Computed values

formula; symmetry; case; functional; result
sulfuryl azide fluoride; #9; -; HSE06+D3(BJ); lowest optical phonon at the zone centre (negative if imaginary) 45.42 cm⁻¹
Ga₂SSe; #156; +1% uniaxial strain along [1-100]; r2SCANh; calculated smallest direct gap 2.243 eV
HfNi3Zn4; I4/mmm; -; MACE-MPA-0 (machine-learned potential); formation energy -0.09 eV per atom
PbSiSn; #164; -; MACE-MPA-0 (machine-learned potential); "shear modulus (Hill average) 8.74 GPa; Young's modulus (Hill average) 24.47 GPa; elastic constant C11 46.50 GPa; elastic constant C12 30.59 GPa; elastic constant C13 42.46 GPa; elastic constant C33 71.65 GPa"